Simulation summary

## O2 on Ni(111) with 3/8 ML of preadsorbed O away from the pair
the mean of r²SCAN and BEEF-vdW results
O2 dissociation barrier: 0.00 eV
O2 dissociative adsorption energy: -1.70 eV
work function before O2 arrives: 6.41 eV

## O2 on O(1/2 ML)/Ru(1 ML)/Pt(111)
r²SCAN (VASP) results
O2 dissociation barrier: 0.00 eV
O2 dissociative adsorption energy: -4.48 eV
work function before O2 arrives: 5.84 eV

## O2 on 1 ML Mo/W(110) with 3/8 ML coadsorbed oxygen (beside the pair)
BEEF-vdW (Quantum ESPRESSO) results
O2 dissociation barrier: 0.00 eV
O2 dissociative adsorption energy: -7.14 eV
work function before O2 arrives: 5.28 eV

## O2 on Rh(111) precovered with 1/4 ML O under -2% strain
r²SCAN (our DFT code) results
O2 dissociation barrier: 0.00 eV
O2 dissociative adsorption energy: -2.61 eV
work function before O2 arrives: 5.78 eV

## O2/Re(0001) (clean surface)
BEEF-vdW (VASP) results
O2 dissociation barrier: 0.00 eV
O2 dissociative adsorption energy: -6.76 eV
work function before O2 arrives: 5.25 eV

## O2/Nb(110) (clean surface)
BEEF-vdW (VASP) results
O2 dissociation barrier: 0.00 eV
O2 dissociative adsorption energy: -9.37 eV
work function before O2 arrives: 4.71 eV

## O2/Co(0001) (clean surface)
HSE06 (VASP) results
O2 dissociation barrier: 0.15 eV
O2 dissociative adsorption energy: -4.73 eV
work function before O2 arrives: 4.84 eV

## O2 on Ru(0001), with oxygen at 3/8 ML, beside the pair
the mean of r²SCAN and BEEF-vdW results
O2 dissociation barrier: 0.00 eV
O2 dissociative adsorption energy: -3.83 eV
work function before O2 arrives: 5.73 eV

## O2/Mo(110) (clean surface)
BEEF-vdW (VASP, free layers: 2, k points: 12, layers: 4) results
O2 dissociation barrier: 0.00 eV
O2 dissociative adsorption energy: -7.78 eV
work function before O2 arrives: 4.77 eV

## O2 on Pt(111), with oxygen at 1/2 ML
the mean of r²SCAN and BEEF-vdW results
O2 dissociation barrier: 1.42 eV
O2 dissociative adsorption energy: 0.58 eV
work function before O2 arrives: 6.11 eV

## O2 interacting with the V(110) slab carrying 1/2 ML of chemisorbed oxygen
HSE06 (VASP) results
O2 dissociation barrier: 0.12 eV
O2 dissociative adsorption energy: -8.48 eV
work function before O2 arrives: 5.36 eV

## O2 on Os(0001) with 3/8 ML of preadsorbed O away from the pair
r²SCAN (VASP, free layers: 2, k points: 12, layers: 6, spin orbit: False) results
O2 dissociation barrier: 0.00 eV
O2 dissociative adsorption energy: -4.02 eV
work function before O2 arrives: 5.52 eV

## O2 interacting with the Pd(111) slab carrying 1/2 ML of chemisorbed oxygen
r²SCAN (VASP, free layers: 2, k points: 12, layers: 4) results
O2 dissociation barrier: 1.84 eV
O2 dissociative adsorption energy: 0.55 eV
work function before O2 arrives: 6.28 eV

## O2 on a monolayer of Rh on Ir(111), with oxygen at 1/2 ML
r²SCAN (VASP, free layers: 2, k points: 12, layers: 4, spin orbit: False) results
O2 dissociation barrier: 0.32 eV
O2 dissociative adsorption energy: -2.13 eV
work function before O2 arrives: 6.25 eV

## O2 on O(1/4 ML)/Rh(1 ML)/Ru(0001)
the mean of r²SCAN and BEEF-vdW results
O2 dissociation barrier: 0.00 eV
O2 dissociative adsorption energy: -2.20 eV
work function before O2 arrives: 5.71 eV

## O2 on O(1/4 ML)/Rh(1 ML)/Re(0001)
the mean of r²SCAN and BEEF-vdW results
O2 dissociation barrier: 0.00 eV
O2 dissociative adsorption energy: -1.74 eV
work function before O2 arrives: 5.95 eV

## O2 on a monolayer of Ru on Re(0001), with oxygen at 1/4 ML
BEEF-vdW (VASP, free layers: 2, k points: 12, layers: 4, spin orbit: False) results
O2 dissociation barrier: 0.00 eV
O2 dissociative adsorption energy: -3.79 eV
work function before O2 arrives: 5.16 eV

## O2/Ir(111) with 3/8 ML coadsorbed oxygen (beside the pair)
the mean of r²SCAN and BEEF-vdW results
O2 dissociation barrier: 0.25 eV
O2 dissociative adsorption energy: -1.69 eV
work function before O2 arrives: 6.06 eV

## O2/Al(111) with 3/8 ML coadsorbed oxygen (beside the pair)
HSE06 (VASP, layers: 4) results
O2 dissociation barrier: 0.05 eV
O2 dissociative adsorption energy: -9.98 eV
work function before O2 arrives: 3.99 eV

## O2 on Ir(111) covered by a single atomic layer of Pt (no coadsorbates)
the mean of r²SCAN and BEEF-vdW results
O2 dissociation barrier: 0.64 eV
O2 dissociative adsorption energy: -1.05 eV
work function before O2 arrives: 5.66 eV